Within PET-OMat-S (machine-learned potential), neutral antisite aluminum on the molybdenum sublattice (site 1 of 2) in Al2Fe3Mo3C2 (space group P-4m2, #115) (30-site supercell, all Δμ = 0 relative to the elemental phases) is found to have an E_form of 0.17 eV.
A neutral Al vacancy (site 1 of 8) in Al8P3As5 (space group Cm) (32-atom cell, from the pure elements) was studied in MACE-MPA-0 (machine-learned potential), where its E_form equals 3.72 eV.
Within SevenNet-0 (machine-learned potential), a neutral S vacancy in Sr2Pb2O3S (space group Fmm2) (32-atom cell, from the pure elements) (remark: doubtful: it includes the strain energy of another functional's geometry) is found to have an E_form of 2.46 eV.
A neutral Al-on-As antisite (site 2 of 6) in Ga5AlAs6 (space group P3m1) (36-atom cell, from the pure elements) was studied in DFT (PBE), where its E_form equals 2.35 eV.
A neutral missing oxygen atom (site 3 of 5) in ordered Ge0.5Si0.5O2 (space group C2, #5) (36-site supercell, all Δμ = 0 relative to the elemental phases) was studied in SevenNet-l3i5 (machine-learned potential), where its E_form equals 3.89 eV.
Within PBE+D3(BJ), a neutral missing molybdenum atom (site 2 of 3) in ordered W0.25Mo0.75S2 (space group Pmm2, #25) (24-site supercell, all Δμ = 0 relative to the elemental phases) is found to have an E_form of 6.92 eV.
A neutral O vacancy (5-fold site) in Ba2LaCu3O6 (space group P4/mmm) (24-atom cell, from the pure elements) was studied in DFT (PBEsol), where its E_form equals 4.14 eV.
A neutral missing germanium atom in A15 V3Ge (V-rich environment, 32 atoms per supercell) was studied in DFT-LDA, where its E_form equals 3.41 eV.
A neutral Co-on-Ta antisite in TaNbCo4 (space group F-43m) (24-atom cell, from the pure elements) was studied in DFT (PBE) (remark: doubtful: it includes the strain energy of another functional's geometry), where its E_form equals 0.42 eV.
Within r2SCAN meta-GGA, neutral antisite selenium on the sulfur sublattice (next to 1 Hg and 3 Zn) in Zn3Hg2S4Se (space group Cm, #8) (30-site supercell, all Δμ = 0 relative to the elemental phases) is found to have an E_form of 0.11 eV.
A neutral missing carbon atom in zinc blende tin carbide (Sn-rich environment, 32 atoms per supercell) was studied in SevenNet-l3i5 (machine-learned potential), where its E_form equals 1.33 eV.
Within MACE-MPA-0 (machine-learned potential), a neutral missing tungsten atom (site 3 of 3) in W3NbS8 (space group Pmm2, #25) (24-site supercell, all Δμ = 0 relative to the elemental phases) (remark: doubtful: it includes the strain energy of another functional's geometry) is found to have an E_form of 4.40 eV.
A neutral F vacancy in RbAsF6 (space group R-3) (24-atom cell, from the pure elements) was studied in r2SCAN+D4, where its E_form equals 4.33 eV.
Within DFT (PBEsol), a neutral missing tantalum atom (site 2 of 2) in TaC (tantalum carbide) (space group P63mc, #186) (Ta-rich environment, 32 atoms per supercell) is found to have an E_form of 4.34 eV.
A neutral O vacancy (site 1 of 3) in Al2O3 (space group R3m) (35-atom cell, O-rich) was studied in r2SCAN+D3(BJ)-ATM, where its E_form equals 6.23 eV.
A neutral hydrogen interstitial defect in ordered AlP0.5As0.5 (space group Pmn21, #31) (32-site supercell, all Δμ = 0 relative to the elemental phases) was studied in PBEsol+D3(BJ) (remark: doubtful: it includes the strain energy of another functional's geometry), where its E_form equals 1.82 eV.
Within SevenNet-0 (machine-learned potential), a neutral missing nitrogen atom in Nb2CN (space group Imm2, #44) (32-site supercell, all Δμ = 0 relative to the elemental phases) is found to have an E_form of 2.45 eV.
A neutral missing lead atom (site 2 of 2) in SnPb4Se5 (space group C2/m, #12) (30-site supercell, all Δμ = 0 relative to the elemental phases) was studied in DFT (PBEsol), where its E_form equals 1.84 eV.
A neutral vacancy in Au (gold) (space group I4/mmm, #139) (+1.6% biaxial (001) strain, 27-atom supercell, elemental reference states) was studied in PET-MAD-S 1.6 (machine-learned potential), where its E_form equals 0.49 eV. In the lab, Au (phase not stated) shows a vacancy formation energy of 0.92 eV (monovacancy enthalpy, suggested value).
A neutral missing bismuth atom (site 4 of 4) in InBi4SbTe9 (space group P1, #1) (30-site supercell, all Δμ = 0 relative to the elemental phases) was studied in PBE+D3 (remark: doubtful: it includes the strain energy of another functional's geometry), where its E_form equals 1.91 eV.
Within DFT (PBEsol), neutral antisite titanium on the zirconium sublattice (site 1 of 3) in Ti2Zr3HfN6 (space group Cm, #8) (36-site supercell, all Δμ = 0 relative to the elemental phases) is found to have an E_form of 0.14 eV.
Within PBE+D3(BJ), a neutral missing selenium atom (site 1 of 3) in ordered GaSe0.75S0.25 (space group Imm2, #44) (32-site supercell, all Δμ = 0 relative to the elemental phases) is found to have an E_form of 2.91 eV.
Within DFT-LDA, neutral antisite tellurium on the sulfur sublattice in ordered HgS0.25Te0.75 (space group Pmm2, #25) (32-site supercell, all Δμ = 0 relative to the elemental phases) (remark: doubtful: it includes the strain energy of another functional's geometry) is found to have an E_form of 0.23 eV.
A neutral S vacancy in CuZn2GaS4 (space group I-42m) (32-atom cell, from the pure elements) was studied in PET-OMAD-S (machine-learned potential), where its E_form equals 3.14 eV.